First-principles data

- bare a-InGaZnO4 surface, surface Ga atom (bonded to 4 O, and to N of the adsorbate; 2.0 Å below the adsorbate-free surface's top heavy atom) beside intact adsorbed Hf(NMe2)4, surface concentration Γ = 0.86 nm⁻²: PBEsol ΔSCF on r2SCAN+rVV10 geometries (remark: its lab check passed, but had no case like this; one small patch, and a learned potential made the glass; partly dissociated, with a bond stretched by over 18%; its calibration, in a metal, may not carry over) Ga 2p3/2 XPS binding energy referred to the vacuum level of the surface before adsorption and calibrated to a single measured peak 1122.80 eV
- amorphous HfO2 with 6.7 OH per nm², reaction O-[C8H11O2Si]* + Hf(NMe2)4 → O-Hf(NMe2)3* + [C8H11O2Si]NMe2* (Hf(NMe2)4 = tetrakis(dimethylamido)hafnium) at a full inhibitor layer of trimethoxy(phenyl)silane (bound by SiPh(OMe)3 + H* → SiC8H11O2* + CH4O; 2.5 per nm²), less one molecule per cell,, 1.19 nm² cell, gas at 10 Pa: transition-state theory on ωB97M-V//r2SCAN+rVV10 (remark: not checked against measurements; an unconfirmed saddle; one patch of a glass that a learned potential made; the product can fall back, so it assumes a further step that takes 1 s; the reference layer relaxed to a lower form; with estimated vibrations) log10 of the net rate per site in s⁻¹ at 150 °C, for this reaction in the absence of competing ones -19.9, log10 of the net rate per site in s⁻¹ at 250 °C, for this reaction in the absence of competing ones -20.1, log10 of the net rate per site in s⁻¹ at 350 °C, for this reaction in the absence of competing ones -20.2
- germanium (Ge) [Fd-3m], Sb on Ge's site at the coherent twin boundary on (111), q = +1: PBEsol on rescaled r2SCAN geometries (VASP) (remark: not checked against measurements) ΔE_seg (site adjacent to the fault plane, nearest position, negative = segregation favored) -0.053 eV
- a-SiO2 with an OH site density of 4.1 sites/nm², reaction O-H* + MoOF4 → O-MoOF3* + HF at a full inhibitor layer of acetic acid (bound by AcOH + OH* → C2H3O2* + H2O; 3.4 per nm²), in-plane cell area 1.45 nm²: rev-vdW-DF2//r2SCAN+rVV10 (remark: not checked against measurements; one patch of a glass that a learned potential made; the slab has a lower form) saddle-point energy relative to the isolated reactants 0.96 eV, E_a from the adsorbed state 1.83 eV, transition-state destabilization by the inhibitor (positive if raised), inhibited minus uninhibited surface at their respective best sites 1.40 eV, final-state energy with products adsorbed, relative to reactants at infinite separation 0.02 eV, energy of the separated products relative to the separated reactants 0.25 eV